| crystal | space group | system | method | remark | result |
|---|---|---|---|---|---|
| ZrN | Fm-3m | Ca_Zr | optB86b-vdW on r2SCAN geometries | not checked against measurements | solution energy of Ca relative to bulk Ca and bulk Zr 0.84 eV |
| interstitial Ir in amorphous Si2N2O | - | charge -1, Fermi level at mid-gap, mean over cells' lowest sites | PBEsol on r2SCAN geometries | not checked against measurements; a learned potential made the glass; the guest binds to a flaw of the glass in some cells | solution energy relative to bulk Ir 2.12 eV; formation energy with μ_Ir set to the energy of an isolated Ir atom -6.26 eV |
| an extra Y atom in amorphous SiOₓ with x = 1.5 | - | charge +3, Fermi level at mid-gap, mean over cells' lowest sites | r2SCAN+rVV10 on r2SCAN geometries | not checked against measurements; the glass is a bond-switching model; the glass settled further in some cells | solution energy relative to bulk Y 2.40 eV; formation energy with μ_Y set to the energy of an isolated Y atom -1.94 eV |
| Al | Fm-3m | Ti on Al's site | PBEsol on r2SCAN geometries | not checked against measurements | solution energy of Ti relative to bulk Ti -1.03 eV |
| HfC | Fm-3m | Au_C | PBEsol on r2SCAN geometries | not checked against measurements | solution energy of Au relative to bulk Au and diamond 4.45 eV |
| TiB2 | P6/mmm | N trapped at a vacancy of B, N next to 3 B, including the vacancy's formation, N taken from NH3 with release of H2, removed B referred to the pure element | r2SCAN+rVV10 on rescaled r2SCAN geometries | not checked against measurements | heat of solution without zero-point correction 3.87 eV; impurity solution energy after r2SCAN zero-point correction 3.44 eV |
| CoSi2 | Fm-3m | oxygen trapped by the silicon vacancy, O next to 1 Si and 2 Co, including the vacancy's formation, O taken from H2O with release of H2, removed Si referred to the pure element | PBEsol on rescaled r2SCAN geometries | not checked against measurements | heat of solution without zero-point correction 3.70 eV; impurity solution energy after r2SCAN zero-point correction 3.49 eV |
| HfB2 | P6/mmm | chlorine trapped by the boron vacancy, Cl next to 1 B, including the vacancy's formation, Cl taken from HCl with release of H2, removed B referred to the pure element | r2SCAN+rVV10 on rescaled r2SCAN geometries | not checked against measurements | heat of solution without zero-point correction 9.92 eV; impurity solution energy after r2SCAN zero-point correction 9.93 eV |
| interstitial Ni in amorphous LaAlO3 | - | charge +1, Fermi level at mid-gap, mean over cells' lowest sites | PBEsol on r2SCAN geometries | not checked against measurements; a learned potential made the glass | solution energy relative to bulk Ni 1.54 eV; formation energy with μ_Ni set to the energy of an isolated Ni atom -3.92 eV |
| Ta2C | P-3m1 | F_i, most stable site, F next to 4 Ta, F taken from HF with release of H2 | r2SCAN+rVV10 on rescaled r2SCAN geometries | not checked against measurements | heat of solution without zero-point correction 1.76 eV; impurity solution energy after r2SCAN zero-point correction 1.75 eV |
| V2N | P-31m | Os_V, rich limits set by the pure elements or spontaneous vacancies, ignoring other compounds | optB86b-vdW on r2SCAN geometries | not checked against measurements | heat of solution of bulk osmium at the V-rich limit 2.43 eV; heat of solution of bulk osmium at the N-rich limit 0.78 eV |
| RuTi | Pm-3m | carbon trapped by the ruthenium vacancy, C next to 1 Ru and 4 Ti, including the vacancy's formation, C taken from diamond, removed Ru referred to the pure element | r²SCAN | not checked against measurements | heat of solution without zero-point correction 3.34 eV |
| Mo3Si | Pm-3n | Br trapped at a vacancy of Si, Br next to 12 Mo, including the vacancy's formation, Br taken from Br2 gas, removed Si referred to the pure element | r²SCAN | not checked against measurements | heat of solution without zero-point correction 5.59 eV; zero-point-corrected energy of solution ΔE_sol 5.60 eV |
| MoP | P-6m2 | Nb_Mo, rich limits set by the pure elements or spontaneous vacancies, ignoring other compounds | RPBE on r2SCAN geometries | not checked against measurements | heat of solution of bulk niobium at the Mo-rich limit -0.58 eV; heat of solution of bulk niobium at the P-rich limit -1.83 eV |
| Ti5Si3 | P63/mcm | Ge_Ti, the lowest of the inequivalent sites, rich limits set by the pure elements or spontaneous vacancies, ignoring other compounds | PBEsol on r2SCAN geometries | not checked against measurements | heat of solution of bulk germanium at the Ti-rich limit 1.94 eV; heat of solution of bulk germanium at the Si-rich limit 0.60 eV |
| additional Ni atom in F-doped silica glass (SiOF) with 7% F | - | charge +1, Fermi level at mid-gap, mean over cells' lowest sites | PBEsol on r2SCAN geometries | not checked against measurements; the glass is a bond-switching model | solution energy relative to bulk Ni 3.13 eV; formation energy with μ_Ni set to the energy of an isolated Ni atom -2.33 eV |
| RhAl | Pm-3m | Ni on Al's site | r²SCAN | not checked against measurements | solution energy of Ni relative to bulk Ni and bulk Al 1.84 eV |
| amorphous SiBCN with 8% H and one added Ru atom | - | charge -1, Fermi level at mid-gap, mean over cells' lowest sites | r²SCAN | not checked against measurements; the glass is a bond-switching model; charge or spin leaves the guest in some cells; the guest binds to a flaw of the glass in some cells; the glass settled further in some cells | solution energy relative to bulk Ru 2.13 eV; formation energy with μ_Ru set to the energy of an isolated Ru atom -4.14 eV |
| Ta2N | P-31m | Os on Ta's site, rich limits set by the pure elements or spontaneous vacancies, ignoring other compounds | RPBE on r2SCAN geometries | not checked against measurements | heat of solution of bulk osmium at the Ta-rich limit 2.75 eV; heat of solution of bulk osmium at the N-rich limit 1.57 eV |
| GeS2 in non-crystalline form | - | one HCl molecule, at one cell's lowest site, centred 3.56 Å from the nearest atom of the undisturbed glass, closest contact H to S 2.37 Å | PBE0-D3(BJ) on r2SCAN+rVV10 geometries | not checked against measurements; a learned potential made the glass; for the intact gas, which may also react with the glass | incorporation energy relative to the isolated gas species (negative if bound) -0.47 eV |
| Ti3SiC2 | P63/mmc | Pd_Ti, the lowest of the inequivalent sites | r²SCAN | not checked against measurements | solution energy of Pd relative to bulk Pd and bulk Ti 3.06 eV |
| RuSi | Pm-3m | Ga_Ru, rich limits set by the pure elements or spontaneous vacancies, ignoring other compounds | r²SCAN | not checked against measurements; may not be converged with the cell's size | heat of solution of bulk gallium at the Ru-rich limit 3.18 eV; heat of solution of bulk gallium at the Si-rich limit 2.91 eV |
| W | Pm-3n | B_i, most stable site, B next to 7 W, B taken from B2H6 with release of H2 | r2SCAN+rVV10 on rescaled r2SCAN geometries | the same calculation in r2SCAN missed its lab check on heats of solution | heat of solution without zero-point correction 1.95 eV; impurity solution energy after r2SCAN zero-point correction 1.63 eV |
| IrAl | Pm-3m | Ag_Al | PBEsol on r2SCAN geometries | not checked against measurements; may not be converged with the cell's size | solution energy of Ag relative to bulk Ag and bulk Al 2.40 eV |